Computed values

compound & space group & case & theory & surface energy [J/m²] \\
\hline
(1 1 0)-oriented PdIn surface & Pm-3m & - & r2SCAN & 0.88 \\
K5Sr2O2 & P4/mmm & (001) surface & r2SCAN+rVV10 & 0.12 \\